Simulation summary

intermetallic Cu₅ZnGa₄ (P4/mmm) | r2SCAN | mass density 8.35 g/cm³ | formation energy with respect to competing phases 102 meV per atom | cohesive energy 3.25 eV/atom | density of states at the Fermi energy 0.29 per eV per atom
lanthanum iridium oxide (La₄IrO₇) (C2/m) | r2SCAN | mass density 7.66 g/cm³ | cohesive energy 6.71 eV/atom | density of states at the Fermi energy 0.17 per eV per atom
MnZnGa (P63/mmc) | r²SCAN+rVV10 | mass density 7.35 g/cm³ | formation energy with respect to competing phases 56 meV per atom | cohesive energy 2.85 eV/atom | density of states at the Fermi energy 0.38 per eV per atom
La4Ge3 (I-43d) | HSE06 | mass density 6.18 g/cm³ | formation energy with respect to competing phases -45 meV per atom
intermetallic Sc₂Mg₃Ag₃ (P4/mmm) | r2SCAN | mass density 5.08 g/cm³ | formation energy with respect to competing phases 30 meV per atom | cohesive energy 2.90 eV/atom | density of states at the Fermi energy 0.54 per eV per atom
Th₂CN (R3̄m) | LDA | mass density 11.54 g/cm³ | formation energy with respect to competing phases 15 meV per atom | density of states at the Fermi energy 0.39 per eV per atom
Mn8Ge (Fmmm) | r²SCAN+rVV10 | mass density 6.83 g/cm³ | formation energy with respect to competing phases 28 meV per atom | cohesive energy 3.58 eV/atom | density of states at the Fermi energy 0.67 per eV per atom
manganese titanium oxide (Mn₂Ti₃O₈) (C2/m) | r²SCAN+U | mass density 4.29 g/cm³ | formation energy with respect to competing phases 35 meV per atom
ZrAg₂TeO₆ (R3̄) | r2SCAN | mass density 7.18 g/cm³ | formation energy with respect to competing phases 3 meV per atom | cohesive energy 4.66 eV/atom
barium zirconium oxide (Ba₄ZrO₆) (R3̄c) | r2SCAN | mass density 6.05 g/cm³ | formation energy with respect to competing phases 53 meV per atom | cohesive energy 5.90 eV/atom
Ga₂Ag₂TeS₃ (C2) | r2SCAN | mass density 5.10 g/cm³ | formation energy with respect to competing phases 25 meV per atom | cohesive energy 3.35 eV/atom
intermetallic Ca₃La (P4/nmm) | r2SCAN | mass density 2.58 g/cm³ | formation energy with respect to competing phases 14 meV per atom | density of states at the Fermi energy 1.25 per eV per atom
InSb₂Se (C2/m) | r²SCAN+rVV10 | mass density 5.81 g/cm³ | formation energy with respect to competing phases 63 meV per atom | cohesive energy 3.00 eV/atom
Ge₂Sb₂Se₅ (P3̄m1) | r²SCAN+rVV10 | mass density 5.81 g/cm³ | formation energy with respect to competing phases 41 meV per atom | cohesive energy 3.25 eV/atom
calcium hafnium oxide (Ca₂Hf₃O₈) (C2/m) | r2SCAN | mass density 6.75 g/cm³ | formation energy with respect to competing phases 62 meV per atom | cohesive energy 7.16 eV/atom
zircon-type thorium silicate | r2SCAN | mass density 6.65 g/cm³ | formation energy with respect to competing phases -19 meV per atom | cohesive energy 7.29 eV/atom [experiment: density 6.7 g/cm³ (tetragonal, 298 K)]
Heusler GaNbNi₂ (Fm3̄m) | r2SCAN | mass density 8.90 g/cm³ | formation energy with respect to competing phases 40 meV per atom | cohesive energy 5.00 eV/atom | density of states at the Fermi energy 0.52 per eV per atom
GeSiO₄ (I4̄) | r2SCAN | mass density 2.97 g/cm³ | formation energy with respect to competing phases 52 meV per atom
sodium platinum gallium oxide (NaPtGaO₄) (Imma) | r2SCAN | mass density 7.10 g/cm³ | formation energy with respect to competing phases -15 meV per atom | cohesive energy 4.47 eV/atom
TiGe2O6 (C2/c) | r2SCAN | mass density 4.15 g/cm³ | formation energy with respect to competing phases 51 meV per atom | cohesive energy 5.55 eV/atom
Ag₄SiO₄ (silver orthosilicate) (P4₂/n) | PBEsol | mass density 6.84 g/cm³ | formation energy with respect to competing phases 31 meV per atom
melilite-type V₂CoK₂O₇ | r²SCAN+U | mass density 2.92 g/cm³ | formation energy with respect to competing phases -29 meV per atom
orthorhombic CrVO4 (Cmcm) | r²SCAN+U | mass density 4.01 g/cm³ | formation energy with respect to competing phases -6 meV per atom
SrCa2CdO4 (R-3m) | r2SCAN | mass density 4.98 g/cm³ | formation energy with respect to competing phases 25 meV per atom | cohesive energy 4.95 eV/atom